Simulation summary

Task: estimate the HSE06 hybrid DFT result for a (001)-oriented surface of NiCo2 (I4_1/amd) (10.3 Å thick film).
Answer: net magnetic moment μ 1.54 μB/atom

Task: estimate the r2SCAN meta-GGA result for a (110)-oriented surface of ZnRh5Fe4 (P4/mmm) (6.3 Å thick film).
Answer: net magnetic moment μ 1.79 μB/atom

Q: What does HSE06 hybrid DFT give for a (11-20)-oriented surface of CeRbSe2 (R-3m) (4.3 Å thick film)?
A: The net magnetic moment μ is 0.25 μB/atom.

Task: estimate the TPSS result for FeTi3Sc3Sb2 (P-62m).
Answer: net magnetic moment μ 0.30 μB/atom